First-principles data

When Cu2ZnI4 (I-42m) is calculated with DFT (LDA), the directional harmonic mean hole mass ⟨1/mh*⟩⁻¹ is 0.517 m_0, the shear modulus (VRH average) is 13.99 GPa, the Young's modulus (Voigt–Reuss–Hill average) is 36.01 GPa, the elastic stiffness c11 is 39.41 GPa and the elastic stiffness c12 is 21.98 GPa. We ran DFT (LDA) on the rubidium silver indium bromide Rb₂AgInBr₄ (P2/m) and found that its directional harmonic mean hole mass ⟨1/mh*⟩⁻¹ is 1.347 m_0. We ran DFT (r2SCAN) on the strontium cadmium oxide Sr₂CdO₃ (Immm) and found that its directional harmonic mean hole mass ⟨1/mh*⟩⁻¹ is 1.528 m_0. When CuBS₂ (P2₁) is calculated with DFT (PBEsol), the directional harmonic mean hole mass ⟨1/mh*⟩⁻¹ is 1.400 m_0, the shear modulus (VRH average) is 39.71 GPa, the Young's modulus (Voigt–Reuss–Hill average) is 100.8 GPa, the ν_VRH is 0.270 and the longitudinal acoustic velocity (polycrystalline average) is 5.761 km/s. When the zinc tin selenide Zn₂SnSe₄ (I-4) is calculated with OFR2, the directional harmonic mean hole mass ⟨1/mh*⟩⁻¹ is 0.273 m_0. When Cs2SrCaCl6 (Fm-3m) is calculated with DFT (PBEsol) (remark: doubtful), the directional harmonic mean hole mass ⟨1/mh*⟩⁻¹ is 1.846 m_0. We ran DFT (PBEsol) on Fr2PbCl4 (I4/mmm) and found that its directional harmonic mean hole mass ⟨1/mh*⟩⁻¹ is 0.330 m_0, its shear modulus (VRH average) is 6.86 GPa, its Young's modulus (Voigt–Reuss–Hill average) is 18.32 GPa, its elastic stiffness c11 is 43.20 GPa and its elastic stiffness c12 is 4.47 GPa. When Zn2Sb2O7 (C2/c) is calculated with DFT (r2SCAN), the directional harmonic mean hole mass ⟨1/mh*⟩⁻¹ is 2.866 m_0.